Pb in Ti at 600 K was studied in DFT (r2SCAN), where its grain boundary segregation free energy equals -0.359 eV, its E_seg,min equals -0.486 eV and its volume change per dissolved impurity atom equals 6.013 Å³.